Simulation summary

Compound & Symmetry & Case & Method & E$_{vac}$ − E$_{CBM}$ [eV] \\
\hline
Cu2CdSiTeS3 & Cm & (110) surface, ending in half a plane of Cd over Te, from the bulk band edges & DFT (r2SCAN) & 3.6 \\
ordered Hg$_{0.5}$Zn$_{0.5}$S(010) slab & Pmc2$_{1}$ & HgS termination above Zn, from the bulk band edges & hybrid DFT (HSE06) & 4.7 \\
BaRh$_{2}$(P$_{2}$O$_{7}$)$_{2}$(001) slab & P$\bar{1}$ & O termination above O, from the bulk band edges & DFT (r2SCAN) & 6.0 \\
SnB2S4 & P21/c & (100) surface, ending in S over Sn, from the bulk band edges & hybrid DFT (HSE06) & 3.6 \\
Ba$_{4}$As$_{2}$Te(001) slab & I4$_{1}$/amd & half a plane of Te termination above 2 Ba, from the bulk band edges & hybrid DFT (HSE06) & 2.0 \\
MgCd2ZnSe4 & I-4 & (102) surface, ending in Se over MgCd2ZnSe3, from the bulk band edges & r2SCAN+rVV10 & 4.4 \\
Ba3LaInO6 & R-3c & (11-20) surface, ending in 2 Ba over 2 O, from the bulk band edges & hybrid DFT (HSE06) & -0.1 \\
Cu$_{3}$Ta$_{7}$O$_{19}$(10$\bar{1}$0) slab & P6$_{3}$/m & half a plane of O termination above 3 O, from the bulk band edges & DFT (r2SCAN) & 4.2 \\